Simulation summary

RbMoO3 (Pm-3m), compare: mixture; RPBE; volume calculated with the RPBE functional: 13.08 Å³ per atom; E_form (GGA-RPBE): -1.706 eV per atom
FeCoAs (F-43m), compare: mixture; RPBE; volume calculated with the RPBE functional: 14.48 Å³ per atom; E_form (GGA-RPBE): -0.084 eV per atom; maximum local magnetic moment (RPBE): 2.92 μ_B
Na2Si(PO4)2 (P-3), compare: mixture; RPBE; volume calculated with the RPBE functional: 12.72 Å³ per atom; E_form (GGA-RPBE): -2.129 eV per atom
SrB12O19 (Pmn2_1), compare: mixture; RPBE; volume calculated with the RPBE functional: 8.23 Å³ per atom; E_form (GGA-RPBE): -2.250 eV per atom
Ca6Zn2As2Se5 (R-3m), compare: mixture; RPBE; volume calculated with the RPBE functional: 25.74 Å³ per atom; E_form (GGA-RPBE): -1.507 eV per atom
LiYTe5 (Cmcm), compare: mixture; RPBE; volume calculated with the RPBE functional: 38.01 Å³ per atom; E_form (GGA-RPBE): -0.718 eV per atom
ZrMnAl (Imma), compare: structure; RPBE; volume calculated with the RPBE functional: 17.02 Å³ per atom; E_form (GGA-RPBE): -0.360 eV per atom; maximum local magnetic moment (RPBE): 2.48 μ_B
Fe7Ni8Ge8 (F-43m), compare: mixture; RPBE; volume calculated with the RPBE functional: 15.24 Å³ per atom; E_form (GGA-RPBE): -0.027 eV per atom; maximum local magnetic moment (RPBE): 2.96 μ_B
CsNb2O4 (Pmm2), compare: mixture; RPBE; volume calculated with the RPBE functional: 16.98 Å³ per atom; E_form (GGA-RPBE): -2.189 eV per atom; maximum local magnetic moment (RPBE): 0.00 μ_B
Zr3Pt3Sb4 (I-43d), compare: mixture; RPBE; volume calculated with the RPBE functional: 21.72 Å³ per atom; E_form (GGA-RPBE): -0.781 eV per atom
Mn3AlC (Pm-3m), compare: mixture; RPBE; volume calculated with the RPBE functional: 11.41 Å³ per atom; E_form (GGA-RPBE): -0.161 eV per atom; maximum local magnetic moment (RPBE): 1.61 μ_B
Hf2AlN MAX phase (P63/mmc), compare: mixture; RPBE; volume calculated with the RPBE functional: 16.15 Å³ per atom; E_form (GGA-RPBE): -0.951 eV per atom
SrY2Sc2Si2S (P4/nmm), compare: mixture; RPBE; volume calculated with the RPBE functional: 24.82 Å³ per atom; E_form (GGA-RPBE): -0.984 eV per atom; maximum local magnetic moment (RPBE): 0.16 μ_B